{"compound": "Ba3LuSb2O9", "space_group": "I4/mmm", "method": "r2SCAN meta-GGA", "volume [Å³/atom]": 14.8}